Computed values

1. vacancy-ordered double perovskite PtRb2Cl6: PBE E_form -1.29 eV atom⁻¹ [observed: formation enthalpy = -1245.6 kJ/mol (298 K)]
2. Mn2RbKF6 (#225): PET-OMat-S+D3(BJ) (machine-learned potential) (remark: not the ground state) volume per atom 15.5 A^3/atom
3. InAgTe2(110) (#122), 9.1 Å film: HSE06@PBE computed energy gap 1.77 eV [observed: bulk InAgTe2 (chalcopyrite, I-42d): band gap = 0.97 eV (300 K)]
4. sellaite (MgF2), (001) facet, 6.2 Å film: HSE06@PBE computed lowest direct band-gap energy E_dir 8.370 eV [observed: bulk MgF2 (P42/mnm): band gap = 12.0 eV]
5. Sn4CuAu3(100) (#12), 5.4 Å film: LDA (remark: doubtful: it includes the strain energy of another functional's geometry) surface energy 1.30 J/m²
6. Ga2AlP2As (P3m1), neutral Al vacancy, 24-atom cell, from the pure elements: LDA (remark: doubtful) formation energy E_f 3.57 eV
7. Cr2TaNbO8 (Imm2): HSE03 (remark: doubtful: it includes the strain energy of another functional's geometry) energy of mixing ΔE_mix (reference states: CrTaO4 and CrNbO4, both in space group I41md) 0.213 meV/atom
8. NiVP (#216): PBEsol net spin moment 0.58 μ_B/atom